Calculated properties

## orthorhombic Rh1 S3 Sb1 (space group Pnma)
HSE06+D3 results
net magnetic moment: 0.00 μB per atom